{"formula": "Mo4Cr", "sg": "I4/m", "case": "(110) surface, 4.9 Å film", "xc": "r2SCAN+rVV10", "surface energy σ [J/m²]": 3.67}
{"formula": "Nb2C", "sg": "P-3m1", "expt.": "NbC0.5 (alloy, orthorhombic): band gap 0 eV (a metal, no gap)", "xc": "optB86b-vdW", "calculated band gap [eV]": 0.00}